Within PBE, an In-for-Ge substitution in scheelite hafnium germanate (1 out of 4) is found to have a substitution energy of 2.74 eV. Neutral Ta on the Nb site in ordered LiTa<sub>0.5</sub>Nb<sub>0.5</sub>O<sub>3</sub> (R-3) (40 atoms per supercell, pure elements as reference) was studied in PET-OMat-S (machine-learned potential), where its formation enthalpy equals -1.25 eV. ordered MgSi<sub>0.5</sub>Ge<sub>0.5</sub>O<sub>3</sub> (Cm) was studied in PBE, where its CBM effective mass equals 0.41 m0. Within PBEsol, the (0001) surface of Y<sub>2</sub>O<sub>3</sub> (yttrium oxide) (R-3c) (d<sub>slab</sub> = 7.5 Å) is found to have a surface energy per unit area of 1.49 J/m2. Experiment gives Y2O3 (cubic, Ia-3) a mean surface energy of 1.66 J/m² (surface enthalpy). Within PBE+D3(BJ), a two-dimensional crystal of ordered SnS<sub>0.5</sub>Se<sub>1.5</sub> (P2<sub>1</sub>/m) (layer count 1) is found to have an enthalpy of formation of -0.31 eV per atom. Within PBE+D3(BJ), ordered SbOBr<sub>0.5</sub>I<sub>0.5</sub> (P4mm) is found to have a CBM effective mass of 0.36 m0. Within LDA, a (110)-oriented film of Si<sub>2</sub>N<sub>2</sub>O (disilicon dinitride oxide) (~9 Å thick) is found to have an ionisation energy of 7.17 eV. a (010)-oriented ordered In<sub>0.2</sub>Ga<sub>0.8</sub>P surface (Cm) (d<sub>slab</sub> = 3.9 Å) was studied in HSE06@PBE, where its calculated minimum vertical band gap equals 2.773 eV. Within PBE, the (010) surface of HfZr3O8 (Immm) (6.9 Å film) is found to have a conduction band minimum below the vacuum level of 3.48 eV. Neutral Hf on the Ta site (site 1 of 2) in HfTa<sub>4</sub>C<sub>5</sub> (tetratantalum hafnium pentacarbide) (C2/m) (30-atom simulation cell) was studied in PBEsol, where its density of electronic states g(E) within roughly 0.4 eV on either side of the Fermi level equals 0.279 states/eV per atom. The (110) surface of chromatite (calcium chromate) (d<sub>slab</sub> = 7.8 Å) was studied in r2SCAN+rVV10 (remark: doubtful), where its ionisation energy equals 7.70 eV. As substituting for Te in PbSnSTe (R3m) (1 in 7) was studied in MACE-MPA-0 (machine-learned potential), where its substitution energy equals 0.84 eV.